DFT results

[DFT-r2SCAN] TaMo₅ (space group C2/m): ρ_calc = 11.45 g cm⁻³, energy relative to competing phases = 2 meV/atom, E_coh per atom = 6.11 eV/atom, density of states at the Fermi level = 0.48 per eV per atom
[DFT-r2SCAN] KLuW₂O₈ (space group C2/c): ρ_calc = 7.64 g cm⁻³, energy relative to competing phases = -43 meV/atom, E_coh per atom = 6.41 eV/atom
[DFT-r2SCAN] Ag₁₆Hg₇PdGe₈S₃₂ (space group P1): ρ_calc = 5.48 g cm⁻³, energy relative to competing phases = 18 meV/atom, E_coh per atom = 3.08 eV/atom, density of states at the Fermi level = 0.00 per eV per atom
[DFT-r2SCAN] Gd₃Al (space group Pm3̄m): ρ_calc = 7.45 g cm⁻³, energy relative to competing phases = 37 meV/atom, E_coh per atom = 4.14 eV/atom, density of states at the Fermi level = 0.67 per eV per atom
[DFT-r2SCAN] MgCo (space group Fd-3m): ρ_calc = 4.54 g cm⁻³, energy relative to competing phases = 42 meV/atom, E_coh per atom = 3.18 eV/atom, density of states at the Fermi level = 0.75 per eV per atom
[DFT-r2SCAN] Ag₅Al₄ (space group P1̄): ρ_calc = 7.28 g cm⁻³, energy relative to competing phases = 21 meV/atom, E_coh per atom = 3.22 eV/atom, density of states at the Fermi level = 0.19 per eV per atom
[r²SCAN+rVV10] NaAl(SO₄)₂ (space group C2/m): ρ_calc = 2.97 g cm⁻³, energy relative to competing phases = -8 meV/atom, E_coh per atom = 4.88 eV/atom [lab value: density = 2.85 g/cm³ (monoclinic)]
[vdW-DF3-opt2] monoclinic NbTe₂ (space group C2/m): ρ_calc = 7.40 g cm⁻³, energy relative to competing phases = -51 meV/atom, density of states at the Fermi level = 0.40 per eV per atom [lab value: density = 7.6 g/cm³]